RbCrVO3F3 (space group P21/m) | r2SCAN+U | computed direct gap Eg^dir: 1.72 eV
tetragonal ZnBeGe2N4 (space group #82) | DFT (r2SCAN) | shear elastic modulus: 124 GPa | Young's modulus: 308 GPa
CuAu2TaTe4 (space group P31), (10-10) surface | DFT (r2SCAN) (remark: may be polar) | E_surf: 0.47 J/m2
tetragonal Li2Pd2H3 (space group #123) | PBEsol with the coupling to phonons | γ: 3.87 mJ/(mol K²)